PBE run on Ca4CSI2 (space group C2/m) (remark: doubtful) finished: directionally averaged hole effective mass (harmonic mean) = 2.082 mₑ
PBE+rVV10L run on CdSnO2 (cadmium tin oxide) (space group P4mm) finished: directionally averaged hole effective mass (harmonic mean) = 0.805 mₑ